Calculated properties

At the r2SCAN+D3(BJ)-ATM+SOC level, tetragonal Pt1 Ru1 Ta2(100) surface (space group I4/mmm) (6.1 Å thick film) shows a surface energy of 3.18 J/m².
According to DFT-r2SCAN, hexagonal C1 Hf2 Sb1(11-20) surface (space group P63/mmc) (5.1 Å thick film) has a surface energy of 1.84 J/m².
According to BEEF-vdW, monoclinic Se1 Te4 Zn5(010) surface (space group Cm) (4.2 Å thick film) (remark: doubtful: it includes the strain energy of another functional's geometry) has a surface energy of 0.22 J/m².
According to HISS, orthorhombic Co5 Fe1 Zr6(010) surface (space group Cmmm) (20.0 Å thick film) (remark: doubtful: it includes the strain energy of another functional's geometry) has a surface energy of 2.20 J/m².